When the N_O substitutional defect near the Al2O3/Al0.25Ga0.75N(0001) interface (a-Al2O3/Al0.25Ga0.75N(0001) (Ga face) interface 1, site in the a-Al2O3 1.0 Å from the interface, 2 Al + 1 Ga neighbours) is calculated with hybrid DFT (HSE06) (remark: one site in one model; includes a wider rearrangement of the stack; not converged with the cell's size; this method missed its lab check), the +2/0 trap level above the Al0.25Ga0.75N valence band edge is 1.20 eV, the trap depth below the Al0.25Ga0.75N conduction band edge, +2/0 transition is 2.51 eV, the (+2/0) charge transition level above the a-Al2O3 VBM is 1.51 eV and the separation between the amorphous Al2O3 conduction-band edge and the +2/0 trap level, E_C − E_t is 3.93 eV.